Calculated properties

Q: What does DFT (PBEsol) give for a neutral vacant Au site (site 7 of 7) in SrPtAu11 (P-1, #2) (26-atom cell)?
A: The density of states within about 0.4 eV of the Fermi level is 0.294 states/eV per atom.